Computed values

When lithium hexafluorotantalate (LiTaF6) (space group P4_2/m) is calculated with hybrid DFT (HSE06), the calculated least direct gap is 8.41 eV.

When AlO3Sb (space group R-3) is calculated with hybrid DFT (HSE06), the calculated least direct gap is 4.76 eV.

We ran hybrid DFT (HSE06) on potassium hexachlorotantalate(V) (KTaCl6) (space group I-4) and found that its calculated least direct gap is 3.97 eV.

When Na2IrH7 (space group Cmcm) is calculated with DFT (r2SCAN), the calculated least direct gap is 4.57 eV.

We ran r²SCAN+U on La2MnO6Ru (space group P2_1/c) and found that its calculated least direct gap is 0.38 eV.

When Zr2IBr3 (space group P-6m2) is calculated with hybrid DFT (HSE06), the calculated least direct gap is 1.58 eV.

We ran r²SCANh on Ca2LaH7 (space group I4/mmm) and found that its calculated least direct gap is 2.84 eV, its density is 3.10 g/cm³ and its energy above competing phases is 9 meV/atom.

We ran hybrid DFT (HSE06) on InKSc2Se4 (space group P2/m) and found that its calculated least direct gap is 1.26 eV.

When lithium manganese orthosilicate (Li2MnSiO4) (space group P1) is calculated with r²SCAN+U, the calculated least direct gap is 3.82 eV.

We ran hybrid DFT (HSE06) on GeInLiSe4 (space group I-4) and found that its calculated least direct gap is 2.86 eV.

We ran r²SCAN+D4 on Br2SSi (space group P2_1/c) and found that its calculated least direct gap is 4.31 eV.

We ran DFT (PBE) on Cs2PtAs2 (space group Cmcm) and found that its calculated least direct gap is 0.85 eV.

We ran hybrid DFT (HSE06) on ordered Cs0.5K0.5Sn (space group C2/c) and found that its calculated least direct gap is 1.43 eV.

We ran r²SCAN+U+rVV10 on cesium tetrachloroferrate(III) (CsFeCl4) (space group Cmcm) and found that its calculated least direct gap is 1.91 eV.

We ran hybrid DFT (HSE06) on CaF6NaY (space group P-6) and found that its calculated least direct gap is 9.88 eV.

We ran hybrid DFT (HSE06) on I3LiRa (space group Pm-3m) and found that its calculated least direct gap is 3.47 eV.